Computed values

1. β-Si3N4 [P63/m], Ag migration by the interstitial mechanism, path: the lowest for long-range travel along one line, charge 0: DFT-r2SCAN (remark: the supercell may bias an open shell's anisotropy; not checked against measurements) diffusion barrier at -1.5% volume change under isotropic (hydrostatic) strain 0.092 eV, diffusion barrier at +1.5% volume change under isotropic (hydrostatic) strain 0.091 eV, E$_{m}$ at -2% biaxial (001) in-plane strain 0.114 eV, E$_{m}$ at +2% biaxial (001) in-plane strain 0.072 eV, migration energy at -1% strain under uniaxial stress along [100] 0.098 eV, migration energy at +1% strain under uniaxial stress along [100] 0.092 eV
2. fcc iridium [Fm$\bar{3}$m], migration of the helium interstitial, path: the lowest for long-range travel: DFT-PBEsol (remark: this method missed its lab check) diffusion barrier at -1.5% volume change under isotropic (hydrostatic) strain 0.219 eV, diffusion barrier at +1.5% volume change under isotropic (hydrostatic) strain 0.165 eV, migration energy at -2% biaxial strain in the (111) plane for the most favorable orientation 0.108 eV, migration energy at +2% biaxial strain in the (111) plane for the most favorable orientation 0.067 eV, E$_{m}$ under [100] uniaxial stress at -1% strain (most favourable orientation) 0.182 eV, E$_{m}$ under [100] uniaxial stress at +1% strain (most favourable orientation) 0.174 eV
3. 4H-silicon carbide, migration of the chlorine interstitial, path: the lowest for long-range travel within one plane, charge +1: DFT-r2SCAN (remark: a rival form or path lies close; not checked against measurements) diffusion barrier at -1.5% volume change under isotropic (hydrostatic) strain 2.026 eV, diffusion barrier at +1.5% volume change under isotropic (hydrostatic) strain 1.933 eV, E$_{m}$ at -2% biaxial (001) in-plane strain 2.628 eV, E$_{m}$ at +2% biaxial (001) in-plane strain 1.303 eV, E$_{m}$ under [100] uniaxial stress at -1% strain (most favourable orientation) 2.011 eV, E$_{m}$ under [100] uniaxial stress at +1% strain (most favourable orientation) 1.795 eV
4. m-hafnia, migration of the tin interstitial, path: the lowest for long-range travel along one line, charge 0: DFT-r2SCAN (remark: a rival form or path lies close; not checked against measurements) diffusion barrier at -1.5% volume change under isotropic (hydrostatic) strain 2.280 eV, diffusion barrier at +1.5% volume change under isotropic (hydrostatic) strain 1.986 eV, E$_{m}$ at -2% biaxial (001) in-plane strain 2.404 eV, E$_{m}$ at +2% biaxial (001) in-plane strain 1.782 eV, migration energy at -1% strain under uniaxial stress along [100] 2.191 eV, migration energy at +1% strain under uniaxial stress along [100] 2.090 eV